DFT results

| Crystal | Symmetry | Case | observed | Method | Remark | Electron affinity [eV] |
|---|---|---|---|---|---|---|
| BeS3SeZn3 | #160 | (11-20) slab, 7.5 Å thin film | - | DFT (PBEsol) | - | 3.4 |
| BiSbSeTe2 | #10 | 2D sheet, 1 monolayer | - | optB88-vdW | - | 4.6 |
| ordered Sn0.5Ge0.5S | #26 | 2D sheet, 1 monolayer | - | DFT-LDA | doubtful | 3.9 |
| Cl4Th | #141 | (110) slab, 17.9 Å thin film | - | r2SCAN+rVV10 | - | 4.4 |
| rhombohedral BiI3 | - | 2D sheet, 2-layer slab | - | PBEsol+D3(BJ) | - | 3.8 |
| ordered Ge0.25Si0.75 | #160 | (11-20) slab, 15.5 Å layer with hydrogen surface passivation | - | DFT (PBEsol) | - | 3.8 |
| alpha-F2Pb | - | (010) slab, 3.9 Å thin film | - | RPBE | - | 2.1 |
| GaAl2SbAs2 | P3m1 | (11-20) surface, 6.3 Å film | - | DFT (PBE) | - | 4.9 |
| zinc-blende AlP | F-43m | (110) surface, 9.7 Å film | - | PBEsol+D3 | - | 4.6 |
| Hf4SSe4Te3 | #156 | 2D sheet, 1 monolayer | - | r2SCAN meta-GGA | doubtful | 4.9 |
| ordered InP0.5Sb0.5 | #160 | (11-20) slab, 8.9 Å thin film | - | RPBE | - | 3.8 |
| BiSb5Te9 | Cm | sheet, 1 layer | - | PBE+D3(BJ) | - | 4.2 |
| α-V2O5 | Pmmn | sheet, 2 layers | V2O5 (Pmmn): electron affinity = 6.46 eV | PBE+D3(BJ) | - | 6.9 |
| alpha-cristobalite O2Si | #92 | (001) slab, 7.0 Å thin film | O2Si (phase not stated): electron affinity = 0.9 eV | HSE06@PBE | - | 4.0 |
| MgZnO2 | P3m1 | (11-20) surface, 8.2 Å film | - | DFT (PBEsol) | - | 3.6 |
| SeTe5 | #3 | (100) slab, 5.8 Å thin film | - | DFT (PBE) | - | 4.7 |